| compound | space group | case | theory | conduction band minimum below the vacuum level [eV] |
|---|---|---|---|---|
| MgSbSe₂I | C2/m, monoclinic | (010) facet, 4.0 Å thick | EV93 | 3.43 |